Computed values

MnFeAs [P-62m] was studied in r2SCAN, where its largest local moment equals 3.74 μ_B, its Js equals 0.00 T, its magnitude of the spin polarisation of the Fermi-level density of states equals 0.00 % and its magnetic energy difference ΔE = E_other − EFM (lowest-energy other order) equals -5 meV per magnetic atom. When MnFeAs (P4/nmm) is measured, the ordered moment is 3.6 μB (for Mn, neutron diffraction).
Within r2SCAN, tetragonal Mn3GaAl5 [P4/nmm] is found to have a magnetization M of 0.00 μB per atom.